When vanadium (V, which isn't a vacancy) on Al's site in alpha-Al2O3 (R-3c) (charge +1, spin 1/2, about C1 symmetry, nucleus: O with 3 Al at 1.87 to 2.01 Å and 1 V at 1.88 Å, 1.88 Å from the atom with the most spin) is calculated with r2SCAN on HSE06 geometries (remark: in a test radical the isotropic part was over 25% off the all-electron value), the isotropic ¹⁷O HFCC is -0.74 MHz and the anisotropic ¹⁷O hyperfine coupling constant b (A∥ = a + 2b) is -6.16 MHz.
We ran DD-PBE0 on HSE06 geometries on substitutional Lu on the Hf site neighboring substitutional W on the Hf site in monoclinic HfO₂ (charge -1, spin 1, about C1 symmetry, nucleus: O with 1 W at 1.99 Å, 1 Hf at 2.03 Å and 1 Lu at 2.27 Å, 1.99 Å from the atom with the most spin) and found that its isotropic ¹⁷O HFCC is 0.12 MHz, its anisotropic ¹⁷O hyperfine coupling constant b (A∥ = a + 2b) is -2.65 MHz, its eQV_zz/h at the ¹⁷O nucleus is -2.70 MHz and its integrated spin magnetization in the atom's Voronoi volume is 0.064 electrons.